Calculated properties

| formula | symmetry | case | theory | remark | result |
|---|---|---|---|---|---|
| CaMg2 | - | (10-10)-oriented slab, approximately 11 Å thick, with Sr on the outermost Ca sites | PBE | doubtful | density of states N(E) averaged over approximately EF ± 0.2 eV 0.839 states/eV per atom |
| ZrTi4N5 | Immm | - | PBEsol | - | density of states N(E) averaged over approximately EF ± 0.2 eV 0.410 states/eV per atom |
| HfZrNbN3 | Imm2 | - | PBEsol | - | density of states N(E) averaged over approximately EF ± 0.2 eV 0.320 states/eV per atom |
| tantalum heminitride (Ta2N) | P-3m1, trigonal | - | PBEsol | - | density of states N(E) averaged over approximately EF ± 0.2 eV 0.387 states/eV per atom; Fermi-surface average of vF 6.509 10⁵ m/s |
| AgCuNiSn | F-43m, cubic | (110) surface, 6.7 Å thick film | LDA | doubtful | density of states N(E) averaged over approximately EF ± 0.2 eV 0.522 states/eV per atom |
| B2 HfRu | - | - | PBEsol | - | density of states N(E) averaged over approximately EF ± 0.2 eV 0.224 states/eV per atom |
| Ti2CN | R-3m | (11-20) surface, 7.5 Å film | LDA | - | density of states N(E) averaged over approximately EF ± 0.2 eV 0.341 states/eV per atom |
| TaW | Cmmm, orthorhombic | (100) surface, 9.6 Å thick film | PBEsol | - | density of states N(E) averaged over approximately EF ± 0.2 eV 1.219 states/eV per atom |
| PtNiGeSi | Pmc21 | (010) surface, 12.0 Å film | PBEsol | - | density of states N(E) averaged over approximately EF ± 0.2 eV 0.487 states/eV per atom |
| dicopper antimonide (Cu2Sb) | P4/nmm, tetragonal | (100) surface, 4.0 Å thick film | vdW-DF2 | - | density of states N(E) averaged over approximately EF ± 0.2 eV 0.791 states/eV per atom |
| ThCd3 | P63/mmc, hexagonal | - | r2SCAN | - | density of states N(E) averaged over approximately EF ± 0.2 eV 0.475 states/eV per atom |
| VSnS2Se2 | C2/m, monoclinic | - | PBE | - | density of states N(E) averaged over approximately EF ± 0.2 eV 0.556 states/eV per atom; spin polarization around the Fermi energy 48.16 %; maximum local spin moment 0.862 μ_B |
| half-Heusler MgCuBi | F-43m, cubic | (110) surface, 11.2 Å thick film | PBEsol | - | density of states N(E) averaged over approximately EF ± 0.2 eV 0.209 states/eV per atom |
| bcc elemental tantalum | - | - | PBEsol | - | density of states N(E) averaged over approximately EF ± 0.2 eV 1.356 states/eV per atom; Fermi-surface average of vF 5.880 10⁵ m/s |
| MgPb | Pmma, orthorhombic | (001) surface, 21.4 Å thick film | LDA | - | density of states N(E) averaged over approximately EF ± 0.2 eV 0.410 states/eV per atom |
| IrNiGe2 | Pmn21, orthorhombic | (100) surface, 3.6 Å thick film | r2SCAN | - | density of states N(E) averaged over approximately EF ± 0.2 eV 0.690 states/eV per atom |